When VNiIrPt (space group Pmmm) is calculated with PBEsol, the net spin moment is 0.07 μB/atom.